First-principles data

Sr$_{2}$InSn(110) surface [Fm$\bar{3}$m], 11.3 Å film by vdW-DF-cx (remark: doubtful) -> density of states within about 0.2 eV of the Fermi level 0.637 states/eV per atom
Cd$_{2}$HgO$_{3}$(010) surface [Imm2], 5.4 Å film by DFT-LDA -> electron affinity 5.4 eV